{"formula": "TaRuFeIn", "sg": "#216", "xc": "LAK", "V/N [Å³/atom]": 15.7}
{"formula": "InB6As3Sb4", "sg": "R3m", "xc": "MGGAC", "density of electronic states g(E) within roughly 0.4 eV on either side of the Fermi level [states/eV per atom]": 0.136}
{"formula": "ScBi2Te4", "sg": "#166", "xc": "r²SCAN+rVV10", "density of electronic states g(E) within roughly 0.2 eV on either side of the Fermi level [states/eV per atom]": 0.627}
{"formula": "Sc3As2Se", "sg": "#194", "case": "uniaxial strain ∥ [0001]: +3%", "xc": "PET-OMat-S (machine-learned potential)", "V/N [Å³/atom]": 21.1}
{"formula": "Pd2Se3", "sg": "#166", "xc": "r²SCAN+rVV10", "ΔEf [eV atom⁻¹]": -0.30}
{"formula": "Sc4AgGa2In", "sg": "R-3m", "case": "at 8 GPa", "xc": "DFT (r2SCAN)", "V/N [Å³/atom]": 18.5}
{"formula": "Tm3PbC", "sg": "#221", "xc": "hybrid DFT (HSE06)", "density of electronic states g(E) within roughly 0.2 eV on either side of the Fermi level [states/eV per atom]": 0.392, "spin polarisation of the electronic states near the Fermi level [%]": -7.79, "maximum atom-resolved spin moment [Bohr magnetons]": 1.983}
{"formula": "InAs", "sg": "#63", "xc": "WC", "calculated energy band gap [eV]": 0.00, "expt.": "InAs (zinc blende, F-43m): band gap 0.36 eV"}